DFT results

1. transition state 2 of the aqueous-phase Zr(OH)3-OZr(OH)3 + H3PO4 reaction (Zr–O scission, cluster model of ZrO2), 2 further explicit waters, etchant at 1 mol/L, a path on which the metal first binds the new group; at this point: H transfer: B3LYP-D4/C-PCM distance between the central Zr and the leaving O 2.013 Å, unsigned wavenumber of the imaginary mode 793 cm⁻¹